First-principles data

ωB97M-V/SMD//B3LYP-D4 predicts that the first transition state for cleavage of the In–N bond in the InN cluster model InF$_{2}$(H$_{2}$O)-NHIn(OH)$_{2}$(H$_{2}$O) by HF$_{2}$⁻ in aqueous solution (3 further explicit waters, etchant at 1 mol/L, a path on which the metal first binds the new group; at this point: In-F forms and In-O breaks) has a In-N Wiberg bond order (bond to the leaving group) of 0.45, an intrinsic atomic orbital charge on the central In of 1.58 e, an intrinsic atomic orbital charge on the leaving N of -1.01 e and a In-F Wiberg bond order (forming bond) of 0.17.